Calculated properties

Compound & Space group & Functional & Result \\
\hline
PtRuTi & No. 38 & r2SCAN & absorption cross section per unit volume of a small sphere in water from 400 to 700 nm 7.5 μm²/μm³; absorption cross section per unit volume of a small sphere in water from 700 to 1350 nm 3.4 μm²/μm³ \\
Ti2SiAs3 & P-4m2 & r2SCAN & ε_2 at 0.5 eV excluding the intraband (Drude) term 25; ε_2 at 0.75 eV excluding the intraband (Drude) term 24; ε_2 at 1 eV excluding the intraband (Drude) term 19; ε_2 at 1.25 eV excluding the intraband (Drude) term 16; ε_2 at 1.5 eV excluding the intraband (Drude) term 17; ε_2 at 2 eV excluding the intraband (Drude) term 26 \\